DFT results

Calculations on AlCuPd4 (C2/m) with DFT-r2SCAN yield a ρλ along the worst axis of 12.8 ×10⁻¹⁶ Ω m².
Calculations on LaCo2Cu (Pmmn) with DFT-r2SCAN yield a ρλ along the worst axis of 65.5 ×10⁻¹⁶ Ω m².
With DFT-r2SCAN, we obtain for GaNZr3 (Cmcm) a ρλ along the worst axis of 45.2 ×10⁻¹⁶ Ω m².
With DFT-r2SCAN, we obtain for Cu2Pt2Zr (C2/m) a ρλ along the worst axis of 16.7 ×10⁻¹⁶ Ω m².
With r2SCAN+rVV10, we obtain for Y8ZnTe4S3 (R-3m) a ρλ along the worst axis of 42.8 ×10⁻¹⁶ Ω m².
With DFT-r2SCAN, we obtain for MoCo2Rh (Amm2) a ρλ along the worst axis of 27.3 ×10⁻¹⁶ Ω m².
With DFT-r2SCAN, we obtain for Ir6Si5Zr3 (Pmmn) a ρλ along the worst axis of 36.5 ×10⁻¹⁶ Ω m².
With DFT-r2SCAN, we obtain for MgPt6Ti5 (Immm) a ρλ along the worst axis of 26.2 ×10⁻¹⁶ Ω m².
Calculations on LaMgPd4Zn2 (R-3m) with DFT-r2SCAN yield a ρλ along the worst axis of 15.8 ×10⁻¹⁶ Ω m².
Calculations on B2Co5MgSc2 (P4/mbm) with DFT-r2SCAN yield a ρλ along the worst axis of 40.9 ×10⁻¹⁶ Ω m² and a spin polarization P of the electric current of 5 %.
With DFT-r2SCAN, we obtain for Au3Bi (Pmmn) a ρλ along the worst axis of 15.7 ×10⁻¹⁶ Ω m².
Calculations on Ru2TiY (P4/mmm) with DFT-r2SCAN yield a ρλ along the worst axis of 12.1 ×10⁻¹⁶ Ω m².
Calculations on GaSnZr2 (P21/m) with DFT-r2SCAN yield a ρλ along the worst axis of 39.7 ×10⁻¹⁶ Ω m².
Calculations on In3SeTe2 (I4/mmm) with r2SCAN+rVV10 yield a ρλ along the worst axis of 13.5 ×10⁻¹⁶ Ω m².
With DFT-r2SCAN, we obtain for Mg12Nd (I4/mmm) a ρλ along the worst axis of 26.9 ×10⁻¹⁶ Ω m².
With DFT-r2SCAN, we obtain for Ga4Pt4Sc3 (Immm) a ρλ along the worst axis of 24.2 ×10⁻¹⁶ Ω m².